orthorhombic As2BaCaZn [Cmc2_1, No. 36], (010) surface plane, film 8.5 angstroms in thickness by PBEsol => ionization potential 2.16 eV
orthorhombic ordered AlAs0.5Sb0.5 [Pmc2_1, No. 26], (010) surface plane, film 7.2 angstroms in thickness by r2SCAN => ionization potential 4.97 eV
Cs2SrZn2S4 [C2/m], (010) surface, 6.1 Å film by r2SCAN => ionization potential 3.62 eV
rhombohedral Hf3N4 [R-3m, No. 166], (11-20) surface plane, film 5.1 angstroms in thickness by HSE12 => ionization potential 3.83 eV
BeCd3S4 [I-42m], (100) surface, 5.6 Å film by HSE06 => ionization potential 6.31 eV
monoclinic ordered Hf0.6Zr0.2Ti0.2Se2 [Cm, No. 8], freestanding sheet, 2L by rVV10 => ionization potential 5.57 eV
monoclinic AlGePSr2 [P2_1/m, No. 11], (010) surface plane, film 16.9 angstroms in thickness by PBEsol => ionization potential 3.45 eV
YInV2O8 [I-4m2], (100) surface, 3.5 Å film by HSE06 => ionization potential 8.27 eV